Within RPBE on r²SCAN geometries, dissolved Sc in TaN [P-62m] (rich limits set by the pure elements or spontaneous vacancies, ignoring other compounds) (remark: the same calculation in r2SCAN missed its lab check; may not be converged with the cell's size; this route is in doubt) is found to have a Ta-rich equilibrium activation enthalpy of diffusion via V_Ta, with its most stable site as the zero of energy of 6.14 eV and an equilibrium activation energy for diffusion by the Ta vacancy mechanism, relative to its most stable site (N-rich limit) of 4.18 eV.